- single Mg adatom on bare CoSi2(111), ending in a Si-Co-Si trilayer: r2SCAN+rVV10 nearest Co neighbor distance in the transition-state geometry of the most favorable hop 2.44 Å, Δz from the clean surface's topmost atom, at the saddle point of the hop with the lowest activation energy 1.68 Å, Bader partial charge at the lowest-barrier hop's transition state 1.33 e, absolute Hirshfeld spin moment of the adatom at the saddle point of the easiest hop 0.00 Bohr magnetons
- single Au atom adsorbed on the Co(0001) surface at a biaxial tensile strain of 3%: RPBE nearest Co neighbor distance in the transition-state geometry of the most favorable hop 2.54 Å, Δz from the clean surface's topmost atom, at the saddle point of the hop with the lowest activation energy 2.14 Å, Bader partial charge at the lowest-barrier hop's transition state -0.36 e, absolute Hirshfeld spin moment of the adatom at the saddle point of the easiest hop 0.08 Bohr magnetons